- YZr2Ti2 in P4/mbm: r2SCAN unscreened plasma frequency 3.07 eV, Fermi-surface rms average of v_F 2.88 ×10⁵ m/s, ρλ 15.7 ×10⁻¹⁶ Ω m², smallest principal plasma frequency 1.77 eV, largest principal plasma frequency 4.70 eV, ρλ product along the best axis 6.91 ×10⁻¹⁶ Ω m²